Simulation summary

When splitting of chemisorbed SiBrN(CH3)2 into adsorbed SiN(CH3)2 and a bromine adatom on Si-terminated C54-type TiSi2(111) is calculated with rev-vdW-DF2, the Si-Br distance in the transition state (breaking bond) is 2.99 Å, the magnitude of the transition state's imaginary frequency (rigid slab) is 36 cm-1, the net Bader charge on the adsorbate in the transition state is -0.47 e and the zero-point correction to the forward barrier is -0.03 eV.

When the reaction SiBr2* → SiBr* + Br* on Si-terminated tetragonal WSi2(112) is calculated with rev-vdW-DF2, the Si-Br distance in the transition state (breaking bond) is 2.44 Å, the magnitude of the transition state's imaginary frequency (rigid slab) is 35 cm-1, the net Bader charge on the adsorbate in the transition state is -0.32 e and the zero-point correction to the forward barrier is -0.01 eV.

We ran rev-vdW-DF2 on the dissociation of SiH3Br* into SiH3* and Br* on the Si-terminated TiSi(210) surface (lattice parameters b < c < a) (remark: it probably has a faster way to split) and found that its Si-Br distance in the transition state (breaking bond) is 2.84 Å, its magnitude of the transition state's imaginary frequency (rigid slab) is 74 cm-1, its net Bader charge on the adsorbate in the transition state is -0.79 e and its zero-point correction to the forward barrier is -0.01 eV.

When SiBrCH3(ads) → SiCH3(ads) + Br(ads) on Si-terminated tetragonal MoSi2(112) is calculated with rev-vdW-DF2, the Si-Br distance in the transition state (breaking bond) is 2.44 Å, the magnitude of the transition state's imaginary frequency (rigid slab) is 32 cm-1, the net Bader charge on the adsorbate in the transition state is -0.14 e and the zero-point correction to the forward barrier is -0.01 eV.

When SiBr2I(ads) → SiBrI(ads) + Br(ads) on Si-terminated Mo3Si(110) is calculated with rev-vdW-DF2, the Si-Br distance in the transition state (breaking bond) is 3.25 Å, the magnitude of the transition state's imaginary frequency (rigid slab) is 74 cm-1, the net Bader charge on the adsorbate in the transition state is -0.53 e and the zero-point correction to the forward barrier is -0.01 eV.